Simulation summary

Calculations on Rh(Hf) in m-HfO2 (total magnetic moment 1 μB for q = 0 and 0 μB for q = -1) with r2SCAN meta-GGA (remark: the host also self-traps holes; such values missed their lab check) yield an emission FWHM at 0 K for hole capture in charge state -1 of 0.45 eV. With B2GP-PLYP-D3(BJ)//ωB97X-D3(BJ), we obtain for the AsClBr⁺ + Cl + 2e⁻ channel in electron ionization of gaseous AsCl2Br (remark: not checked against measurements) a 0 K thermochemical threshold energy of 11.55 eV.